Computed values

r²SCAN run on BaFeO6I (space group P312), (11-20) surface, 5.2 Å film (remark: not the ground state) finished: ionization energy = 6.08 eV
MACE-MPA-0 (machine-learned potential) run on CaCo₄As₂ (space group P4₂/mnm, no. 136) finished: volume = 14.0 Å³/atom
DD-r2SCANH run on beta-silicon nitride, chromium dopant on a silicon site (CrSi), 1-in-12 replacement (remark: doubtful) finished: calculated widest gap near the Fermi level = 3.527 eV; vs expt.: undoped Si3N4 (amorphous): band gap = 5.0 eV (approximate value)
HSE06 run on Ti5Ta (space group P-62m), (10-10) surface, 4.3 Å film finished: work function = 3.24 eV